Computed values

- Zr4V8W4CN7 [No. 42]: HSE06 (remark: doubtful: it includes the strain energy of another functional's geometry) energy of mixing ΔE_mix (reference states: ZrV2WN2 and ZrV2WC2, both in space group Pmma) 1.846 meV atom⁻¹